First-principles data

Calculations on Sc4AgGa2Al in R-3m with r²SCAN yield a stiffness coefficient c11 of 161 GPa, a stiffness coefficient c12 of 55.3 GPa, a stiffness coefficient c13 of 39.0 GPa, a stiffness coefficient c33 of 177 GPa, a stiffness coefficient c44 of 32.1 GPa and a stiffness coefficient c14 of -29.1 GPa.